Simulation summary

BLYP run on Mn-Al-Ga compound Mn2AlGa5 (C222, No. 21) finished: calculated band gap = 0.0 eV
DFT-HSE06 run on IrCu3 (P63/mmc), (10-10) surface, 9.0 Å film finished: calculated band gap = 0.0 eV
r2SCAN+SOC run on Tl3ClBr2 (P-3m1, No. 164) finished: calculated band gap = 2.4 eV
r2SCAN+SOC run on NbWMo2 (Immm) finished: calculated band gap = 0.0 eV
PBEsol+D3 run on cesium sodium telluride (Cs3NaTe4) (Immm, No. 71), (010) slab, 16.1 Å thick film finished: calculated band gap = 0.0 eV
DFT-HSE06 run on tantalum manganese silicide (Ta2Mn3Si) (P63/mmc, No. 194), (10-10) slab, 12.5 Å thick film finished: calculated band gap = 0.0 eV
DFT-HSE06 run on Ge4Zn2O4Br3Cl (P1, No. 1) finished: calculated band gap = 3.3 eV
HSE12 run on WCr3, (110) film, about 8 Å thick finished: calculated band gap = 0.0 eV
MGGAC run on Y3As2Bi (P-3m1), (10-10) surface, 14.3 Å film finished: calculated band gap = 0.0 eV
DFT-PBEsol run on lanthanum silver aluminum germanide (LaAgAl4Ge2) (R-3m, No. 166), (10-10) slab, 6.1 Å thick film finished: calculated band gap = 0.0 eV
DFT-PBEsol run on Hf2VCN2 (P3m1, No. 156), (11-20) slab, 4.7 Å thick film finished: calculated band gap = 0.0 eV
DFT-PBEsol run on Mg-Ta-Pt compound Mg2TaPt3 (P4/mmm, No. 123), (110) slab, 8.1 Å thick film finished: calculated band gap = 0.0 eV